Computed values

The reaction SiH4(g) → SiH3* + H* (dissociative adsorption) at the two atoms of one dimer (bare Si and bare Si) on clean Si(001)-2×1 (2.36 nm² cell) was studied in HSE06-D3(BJ)//r²SCAN+rVV10 (remark: r2SCAN+rVV10 missed its lab check on barriers), where its activation barrier (from the adsorbed state) equals 0.26 eV, its transition-state energy (relative to the separated reactants) equals -0.24 eV and its reverse barrier equals 2.03 eV.

Within r²SCAN+rVV10, the etch step (*O)SiCl3 + HF(g) → *OH + SiCl3F(g) (HF breaking the last Si-O back bond; once the site has reacted with 1 HCl) on geminal-silanol-terminated α-quartz SiO2(0001) (9.7 OH nm⁻²) (lateral cell size: 1.44 nm²) (remark: this method missed its lab check on barriers; a higher saddle may lie on the way) is found to have an activation barrier (from the adsorbed state) of 1.31 eV, a transition-state energy (relative to the separated reactants) of 0.83 eV and a reverse barrier (from the adsorbed products) of 1.78 eV.